DFT results

Q: What does PBEsol ΔSCF on r2SCAN+rVV10 geometries give for a Ta atom (in C8H24N4Ta; bonded to 4 N, and to 2 O of the surface) of the adsorbed product of the step O-H* + Ta(NMe2)5 → O-Ta(NMe2)4* + HNMe2 on amorphous HfO2 with 6.7 OH groups/nm² (surface coverage 0.84 nm⁻²) (remark: its lab check passed, but had no case like this; one small patch, and a learned potential made the glass; its calibration, in a metal, may not carry over; the product may have lower forms; less sure for a transition metal in a compound)?
A: The EB(Ta 4f7/2) (adsorbate-free surface E_vac = 0, calibrated to one experimental line) is 29.24 eV.

Task: estimate the PBEsol ΔSCF on r2SCAN+rVV10 geometries result for a surface Ta atom (bonded to H and 10 Ta, and to N of the adsorbate; 0.1 Å above the adsorbate-free surface's top heavy atom) beside the adsorbed product of the step NH2* → NH* + H* (earlier: NH2 is adsorbed alone) on bare Ta(110) (coverage 0.81 per nm²) (remark: the product may have lower forms).
Answer: Ta 4f7/2 core-level binding energy relative to EF (calibrated against one experimental peak) 22.17 eV and EB(Ta 4f7/2) − EB(substrate Ta 4f7/2) 0.61 eV

Q: What does RPBE ΔSCF on r2SCAN+rVV10 geometries give for a surface Ta atom (bonded to 3 N, and to Cl and Hf of the adsorbate; 0.1 Å above the adsorbate-free surface's top heavy atom) beside reacted HfCl4 (split into Cl2Hf (on Ta) and 2 × Cl (on Ta)) on bare θ-TaN(0001), ending in Ta (coverage 1.12 per nm²) (remark: its lab check passed, but had no case like this; the surface is metastable, as it has a lower form; its calibration, in a metal, may not carry over; other products may be lower)?
A: The Ta 4f7/2 core-level binding energy relative to EF (calibrated against one experimental peak) is 22.85 eV.

Task: estimate the PBEsol ΔSCF on r2SCAN+rVV10 geometries result for a Ta atom (bonded to 5 Cl, and to O of the surface) of intact adsorbed TaCl5 on β-Si3N4(0001) surface with 6.0 OH and 6.0 NH groups per nm² (surface coverage 0.67 nm⁻²) (remark: its lab check passed, but had no case like this; the surface is metastable, as it has a lower form; its calibration, in a metal, may not carry over; a bond of the surface opens; less sure, as electrons probably drifted into a level that the hole pulls down; less sure for a transition metal in a compound).
Answer: EB(Ta 4f7/2) (adsorbate-free surface E_vac = 0, calibrated to one experimental line) 31.66 eV

Q: What does PBEsol ΔSCF on r2SCAN+rVV10 geometries give for a Ta atom (bonded to 5 Cl, and to 3 W of the surface) of intact adsorbed TaCl5 on pristine tungsten (110) substrate (surface coverage 0.88 nm⁻²) (remark: its lab check passed, but had no case like this; partly dissociated, with a bond stretched by over 18%; its calibration, in a metal, may not carry over; at best metastable, as a reacted form is lower; less sure for a transition metal in a compound)?
A: The Ta 4f7/2 core-level binding energy relative to EF (calibrated against one experimental peak) is 23.62 eV.

Q: What does PBEsol ΔSCF on r2SCAN+rVV10 geometries give for a surface Ta atom (bonded to 5 O, and to Cl of the adsorbate; 1.9 Å below the adsorbate-free surface's top heavy atom) beside reacted SiH2Cl2 (split into ClH2Si (on O) and Cl (on Ta)) on amorphous Ta2O5 with 4.7 OH groups/nm² (surface coverage 0.79 nm⁻²) (remark: its lab check passed, but had no case like this; one small patch, and a learned potential made the glass; the surface is metastable, as it has a lower form; its calibration, in a metal, may not carry over; other products may be lower; less sure for a transition metal in a compound)?
A: The EB(Ta 4f7/2) (adsorbate-free surface E_vac = 0, calibrated to one experimental line) is 30.32 eV.

Q: What does r2SCAN ΔSCF on r2SCAN+rVV10 geometries give for a Ta atom (bonded to 5 F, and to O of the surface) of intact adsorbed TaF5 on (2×2)-O_fcc/Ir(111) at θ_O = 0.25 (surface coverage 0.98 nm⁻²) (remark: its lab check passed, but had no case like this; its calibration, in a metal, may not carry over; a bond of the surface opens; less sure for a transition metal in a compound)?
A: The Ta 4f7/2 core-level binding energy relative to EF (calibrated against one experimental peak) is 25.66 eV.